DFT results

HSE06 ΔSCF on r2SCAN geometries predicts that a C interstitial defect in monoclinic hafnia (charge +2, atom: Hf with 7 O at 2.02 to 2.25 Å and 1 C at 2.62 Å, 2.6 Å from the defect) (remark: such values missed their lab check, which had only other elements; the frozen core may make Hf's shifts 10 to 20% too large) has a Hf 4f core-level shift relative to the perfect crystal of 0.83 eV.

PBEsol ΔSCF on r2SCAN geometries predicts that a Hf atom (bonded to 7 O at 2.04 to 2.35 Å; 2.8 Å from the defect's centre; 3.5 Å into the amorphous HfO2 from the electrode's outer plane) at H on O's site (2.6 Å into the amorphous HfO2 from the electrode's outer plane) in a stack of amorphous HfO2 capacitor with TiN(001) electrodes and 5.2 excess O atoms per nm² (remark: atoms' shifts narrowly missed their lab check; one small model of the interface; the stack has a lower, rebuilt form; atoms move off their sites; a final state screened by an electron from the metal, up to 1 eV under the poorly screened one; the frozen core made Hf's shifts 21% too large in test molecules) has a Hf 4f chemical shift relative to the same atom in the absence of the defect of -0.09 eV, a Hf 4f core-level shift in the initial-state approximation, with respect to the same atom in the absence of the defect of -0.10 eV and a screening part of the defect-induced Hf 4f core-level shift (same atom, with vs. without the defect) of 0.01 eV.

r2SCAN ΔSCF on HSE06+D3(BJ) geometries gives a Hf atom (bonded to 6 O at 1.93 to 2.26 Å; 6.6 Å into the amorphous HfO2 from the interface) in a stack of non-crystalline HfO2 on top of a single WS2 monolayer (remark: atoms' shifts narrowly missed their lab check; one small model of the interface; the frozen core made Hf's shifts 21% too large in test molecules) a Hf 4f binding energy shift relative to the average inside the amorphous HfO2 of 0.08 eV.

PBEsol ΔSCF on HSE06 geometries predicts that a Hf atom (bonded to 7 O at 1.91 to 2.48 Å; 2.2 Å from the defect's centre; 1.1 Å into the orthorhombic Hf0.5Zr0.5O2 from the interface) at an O vacancy (charge +2; 1.8 Å into the orthorhombic Hf0.5Zr0.5O2 from the interface) in a stack of orthorhombic-phase (100) Hf0.5Zr0.5O2 on top of a-SiO2 (remark: atoms' shifts narrowly missed their lab check; one small model of the interface; the alloy is an ordered stand-in; the frozen core made Hf's shifts 21% too large in test molecules) has a core-level Hf 4f binding-energy shift (relative to the mean line inside the orthorhombic Hf0.5Zr0.5O2 without the defect) of 0.64 eV, an initial-state part of the Hf 4f shift (relative to the mean line inside the orthorhombic Hf0.5Zr0.5O2 without the defect) of 0.55 eV and a screening part of the Hf 4f XPS chemical shift, measured from the mean line position within the orthorhombic Hf0.5Zr0.5O2 with the defect absent of 0.09 eV.

r2SCAN ΔSCF gives a Hf atom (bonded to 4 O at 1.97 to 2.12 Å and 2 Pt at 2.67 to 3.29 Å; 2.7 Å into the monoclinic HfO2(010) from the electrode's outer plane) in a stack of monoclinic HfO2(010) between Pt(111) electrodes (remark: atoms' shifts narrowly missed their lab check; one small model of the interface; the shift's zero is unsure by a few tenths of an eV; the frozen core made Hf's shifts 21% too large in test molecules) an EB − ⟨EB⟩ for Hf 4f (average taken in monoclinic HfO2(010), 3–5.5 Å from the metal) of -0.29 eV.

r2SCAN ΔSCF on HSE06 geometries gives a Hf atom (bonded to 7 O at 2.00 to 2.56 Å; 2.0 Å into the amorphous Hf0.5Zr0.5O2 from the SiO2/Hf0.5Zr0.5O2 interface nearest the channel's lower face) in a stack of Hf0.5Zr0.5O2/SiO2 on Si(001) (remark: atoms' shifts narrowly missed their lab check; one small model of the interface; a final state kept from drawing electrons into an empty level; the frozen core made Hf's shifts 21% too large in test molecules) a Hf 4f binding energy shift relative to the average inside the amorphous Hf0.5Zr0.5O2 of -0.07 eV.

r2SCAN ΔSCF predicts that a Hf atom (bonded to 5 O at 2.09 to 2.15 Å and 2 Ru at 2.86 to 3.27 Å; 2.0 Å from the defect's centre; 2.6 Å into the amorphous HfO2 from the electrode's outer plane) at an O vacancy (2.2 Å into the amorphous HfO2 from the electrode's outer plane) in a stack of a-HfO2 with Ru(0001) top and bottom electrodes (remark: atoms' shifts narrowly missed their lab check; one small model of the interface; the stack has a lower, rebuilt form; includes a wider rearrangement of the stack; a final state screened by an electron from the metal, up to 1 eV under the poorly screened one; the shift's zero is unsure by a few tenths of an eV; the frozen core made Hf's shifts 21% too large in test molecules) has a ΔEB(Hf 4f) relative to the mean EB 3 to 5.5 Å from the metal in amorphous HfO2 without the defect of -0.42 eV.

PBEsol ΔSCF on HSE06 geometries predicts that a Hf atom (bonded to 5 O at 1.98 to 2.25 Å; 2.3 Å from the defect's centre; 2.0 Å into the amorphous HfO2 from the interface) at an O vacancy (charge +2; 3.1 Å into the amorphous HfO2 from the interface) in a stack of amorphous Al2O3 capped with amorphous HfO2 (remark: atoms' shifts narrowly missed their lab check; one small model of the interface; the frozen core made Hf's shifts 21% too large in test molecules) has a Hf 4f chemical shift relative to the same atom in the absence of the defect of 1.15 eV, a Hf 4f core-level shift in the initial-state approximation, with respect to the same atom in the absence of the defect of 1.16 eV and a screening part of the defect-induced Hf 4f core-level shift (same atom, with vs. without the defect) of -0.01 eV.

r2SCAN ΔSCF gives a Hf atom (bonded to 7 O at 2.02 to 2.49 Å; 2.4 Å from the defect's centre; 3.0 Å into the amorphous HfO2 from the electrode's outer plane) at an O vacancy (2.0 Å into the amorphous HfO2 from the electrode's outer plane) in a stack of amorphous HfO2 between TaN(001) electrodes with 4.8 more O per nm² (remark: atoms' shifts narrowly missed their lab check; one small model of the interface; the stack has a lower, rebuilt form; includes a wider rearrangement of the stack; atoms move off their sites; a lower structure may be missing; without the defect, a final state screened by an electron from the metal, up to 1 eV under the poorly screened one; a final state screened by an electron from the metal, up to 1 eV under the poorly screened one; the frozen core made Hf's shifts 21% too large in test molecules) a Hf 4f chemical shift relative to the same atom in the absence of the defect of 0.10 eV.

HSE06 ΔSCF on r2SCAN geometries gives an O vacancy complexed with a Hf vacancy in ordered Hf0.5Zr0.5O2 in Pc (polar orthorhombic phase, Hf and Zr in alternate (001) planes, charge -2, on the O site with 2 Hf at 2.04 to 2.13 Å and 1 Zr at 2.17 Å, atom: Hf with 6 O at 2.00 to 2.23 Å, 2.3 Å from the defect) (remark: such values missed their lab check, which had only other elements; the frozen core may make Hf's shifts 10 to 20% too large) a Hf 4f core-level shift relative to the perfect crystal of -0.15 eV.

PBEsol ΔSCF on r2SCAN geometries predicts that an O vacancy complexed with a substitutional N impurity at the O site in zircon-type hafnium orthosilicate (charge +1, atom: Hf with 6 O at 2.03 to 2.27 Å and 1 N at 2.15 Å, 2.2 Å from the defect) (remark: such values missed their lab check, which had only other elements; the frozen core may make Hf's shifts 10 to 20% too large) has a Hf 4f core-level shift relative to the perfect crystal of 0.02 eV.

HSE06 ΔSCF on HSE06+D3(BJ) geometries predicts that a Hf atom (bonded to 7 O at 2.03 to 2.30 Å; 2.3 Å into the amorphous HfO2 from the interface) in a stack of amorphous HfO2 on monolayer MoS2 (remark: atoms' shifts narrowly missed their lab check; one small model of the interface; the frozen core made Hf's shifts 21% too large in test molecules) has a Hf 4f binding energy shift relative to the average inside the amorphous HfO2 of 0.08 eV.

PBEsol ΔSCF on HSE06 geometries predicts that a Hf atom (bonded to 6 O at 2.00 to 2.24 Å; 5.7 Å into the amorphous HfO2 from the interface) in a stack of amorphous In2O3 capped with amorphous HfO2 (remark: atoms' shifts narrowly missed their lab check; one small model of the interface; the frozen core made Hf's shifts 21% too large in test molecules) has a Hf 4f binding energy shift relative to the average inside the amorphous HfO2 of 0.12 eV, an initial-state Hf 4f CLS (vs. a-HfO2 interior average) of 0.14 eV and a Hf 4f final-state shift vs. the mean BE inside the a-HfO2 layer of -0.02 eV.

r2SCAN ΔSCF on HSE06 geometries gives a Hf atom (bonded to 7 O at 1.98 to 2.41 Å; 1.7 Å into the amorphous HfO2 from the SiO2/HfO2 interface nearest the channel's upper face) in a stack of HfO2/SiO2 on Si(001) (model 2) (remark: atoms' shifts narrowly missed their lab check; one small model of the interface; a final state kept from drawing electrons into an empty level; the frozen core made Hf's shifts 21% too large in test molecules) a Hf 4f binding energy shift relative to the average inside the amorphous HfO2 of 0.18 eV.

r2SCAN ΔSCF on HSE06 geometries gives a Hf atom (bonded to 5 O at 1.96 to 2.11 Å; 2.0 Å into the amorphous HfO2 from the interface) in a stack of overlayer of HfO2 on (001)-oriented InP terminated by indium atoms (remark: atoms' shifts narrowly missed their lab check; one small model of the interface; the frozen core made Hf's shifts 21% too large in test molecules) a Hf 4f binding energy shift relative to the average inside the amorphous HfO2 of -0.30 eV.

PBEsol ΔSCF on HSE06 geometries gives a Hf atom (bonded to 5 O at 1.96 to 2.24 Å; 2.1 Å from the defect's centre; 0.6 Å into the amorphous HfO2 from the interface) at an O vacancy with added NH (charge +4; 0.4 Å into the amorphous InGaZn4O7 from the interface) in a stack of amorphous InGaZn4O7 capped with amorphous HfO2 (remark: atoms' shifts narrowly missed their lab check; one small model of the interface; includes a wider rearrangement of the stack; atoms move off their sites; the passivant doesn't stay bonded at the defect; the frozen core made Hf's shifts 21% too large in test molecules) an EB − ⟨EB⟩ for Hf 4f (average taken inside the amorphous HfO2 without the defect) of 0.32 eV, an initial-state Hf 4f CLS vs. the mean line of the defect-free a-HfO2 interior of 0.33 eV and a core-hole relaxation contribution to the Hf 4f chemical shift vs. the defect-free a-HfO2 interior average of -0.01 eV.